Simulation summary

Q: What does PBE+D2 give for KSr2AsBr2 [P-6m2]?
A: The mean atomic volume is 34.4 Å³ per atom.

Task: estimate the DFT (LDA) result for Ni1 Pd3 Si8 [Cmmm].
Answer: mean atomic volume 15.0 Å³ per atom